[DFT-PBEsol] TiNbAlC [P-3m1], Zn substituting for Al, 12.5% Zn: D(E) averaged from about 0.4 eV below to about 0.4 eV above E_F = 0.371 states/eV per atom
[DFT (r2SCAN)] ordered Hf0.25Ti0.75N [No. 166], W(Hf) center, substitution level 1/4: D(E) averaged from about 0.4 eV below to about 0.4 eV above E_F = 0.373 states/eV per atom
[rVV10] Hf2S2SeTe [P3m1], Bi substituting for Te, 1 in 4 (remark: doubtful): D(E) averaged from about 0.4 eV below to about 0.4 eV above E_F = 0.269 states/eV per atom
[DFT (r2SCAN)] Sr2HfRuO6 [No. 87], Na(Sr) center, substitution level 1/6: D(E) averaged from about 0.4 eV below to about 0.4 eV above E_F = 0.187 states/eV per atom, spin polarisation of the electronic states near the Fermi level = -99.14 %, total spin moment m_s of the cell = 7 μ_B, maximum spin magnetic moment on a single atom = 1.273 μ_B
[DFT (r2SCAN)] SnGe2Si2 [R3m], Ga substituting for Ge (next to 4 Ge), 25% Ga: D(E) averaged from about 0.4 eV below to about 0.4 eV above E_F = 0.189 states/eV per atom
[DFT-PBEsol] LiZn2Mn3O8 [No. 160]: D(E) averaged from about 0.4 eV below to about 0.4 eV above E_F = 0.241 states/eV per atom, spin polarisation of the electronic states near the Fermi level = -84.44 %, maximum spin magnetic moment on a single atom = 2.483 μ_B
[DFT (r2SCAN)] S-phase MgCuAl2: D(E) averaged from about 0.4 eV below to about 0.4 eV above E_F = 0.248 states/eV per atom
[DFT-PBE] Li2PtOsO6 [R-3], neutral Li vacancy, 40-atom cell: D(E) averaged from about 0.4 eV below to about 0.4 eV above E_F = 0.409 states/eV per atom
[optB86b-vdW] As4P [Cm], neutral P-on-As antisite (site 8 of 8), 30-atom cell: D(E) averaged from about 0.4 eV below to about 0.4 eV above E_F = 0.139 states/eV per atom
[DFT-PBEsol] ZrMoN2 [P-6m2], neutral Mo-on-Zr antisite, 32-atom cell: D(E) averaged from about 0.4 eV below to about 0.4 eV above E_F = 0.448 states/eV per atom
[DFT-PBEsol] PdNiGe [Pmn21]: D(E) averaged from about 0.4 eV below to about 0.4 eV above E_F = 0.383 states/eV per atom, Hill-averaged shear modulus G_H = 35.48 GPa, Young's modulus (Voigt–Reuss–Hill average) = 99.58 GPa
[DFT-PBEsol] strontium digallide [No. 191], Ca(Sr) center, substitution level 1/8: D(E) averaged from about 0.4 eV below to about 0.4 eV above E_F = 0.453 states/eV per atom